First-principles data

Crystal	Symmetry	Case	Functional	Remark	Total spin moment ms of the cell [Bohr magnetons]
MnCo4Ga3	#166	neutral cobalt-site vacancy (8-fold site), simulation box of 32 atoms	r²SCAN	doubtful	23.98